{"formula": "the reaction CHCC* → CH* + C2* on W(110)", "xc": "RPBE//rev-vdW-DF2", "activation barrier relative to the adsorbed reactant [eV]": 0.34}
{"formula": "CH2CH* → CH2C* + H* on Cu(111)", "xc": "optB88-vdW//rev-vdW-DF2", "remark": "the same calculation in rev-vdW-DF2 missed its lab check", "activation barrier relative to the adsorbed reactant [eV]": 1.01}
{"formula": "the reaction CH3NH2* → CH2NH2* + H* on Si-terminated PtSi(011) (axes b < a < c)", "xc": "RPBE//rev-vdW-DF2", "remark": "the barrier may be too low, as DFT didn't follow the whole path; a much lower path may exist", "activation barrier relative to the adsorbed reactant [eV]": 1.54, "E_TS − E(gas-phase reactant) [eV]": 0.64}
{"formula": "the reaction SiBr3I* → SiBr3* + I* on Si-terminated hexagonal MoSi2(10-11)", "xc": "optB88-vdW//rev-vdW-DF2", "remark": "the same calculation in rev-vdW-DF2 missed its lab check; the surface itself rearranges", "activation barrier relative to the adsorbed reactant [eV]": 0.25, "E_TS − E(gas-phase reactant) [eV]": -0.49}
{"formula": "the reaction Ru(C2H5)Cp(CO)* → Ru(C2H5)(Cp)* + CO* on Ru(10-11)", "xc": "rev-vdW-DF2", "remark": "this method missed its lab check; a bond is so stretched that an adsorbate may be little more than its pieces; the barrier may be far too high, as the path may not begin at the reactant's lowest pose; the path may not begin at the reactant's pose", "activation barrier relative to the adsorbed reactant [eV]": 0.85}
{"formula": "Ti(HF)NF3(ads) → TiNF3(ads) + HF(ads) on mixed-terminated (N/Ti) TiN(100)", "xc": "optB88-vdW//rev-vdW-DF2", "remark": "the same calculation in rev-vdW-DF2 missed its lab check; freeing the products takes more than this barrier; a reactant or product has no intact minimum", "activation barrier relative to the adsorbed reactant [eV]": 0.37}
{"formula": "Al(CH3)Cl2* → AlCl2* + CH3* on Rh(211)", "xc": "optB88-vdW//rev-vdW-DF2", "remark": "the same calculation in rev-vdW-DF2 missed its lab check", "activation barrier relative to the adsorbed reactant [eV]": 0.05, "E_TS − E(gas-phase reactant) [eV]": -2.62}
{"formula": "the reaction CH4* → CH3* + H* on Mo(110) precovered with 7.1 CH3 per nm²", "case": "1.12 nm² cell", "xc": "rev-vdW-DF2", "remark": "this method missed its lab check on clean surfaces' barriers; the layer rearranges into a higher form than its reference, and a lower one may exist", "activation barrier relative to the adsorbed reactant [eV]": 1.15, "activation barrier for the back reaction starting from separately adsorbed products [eV]": 1.07, "E_TS − E(gas-phase reactant) [eV]": 1.05, "difference in gas-referenced transition-state energy between the covered and clean surfaces (covered − clean) [eV]": 0.48}